DFT results

1. Al(C$_{2}$H$_{5}$)$_{2}$F(ads) on RhAl(110) with Al/Rh termination: rev-vdW-DF2 Al-F bond length within the adsorbate 1.84 Å
2. monoclinic scandium aluminum nitride (ScAl$_{7}$N$_{8}$) (space group Cm), Fe incorporated on the Sc sublattice, an ordered alloy: r2SCAN unpaired electrons (charge +3) 2, unpaired electrons (charge +1) 4, unpaired electrons (charge 0) 5, unpaired electrons (charge -1) 4, local moment on the Fe atom (charge +3, in its PAW sphere) 1.69 μB, local moment on the Fe atom (charge +1, in its PAW sphere) 3.30 μB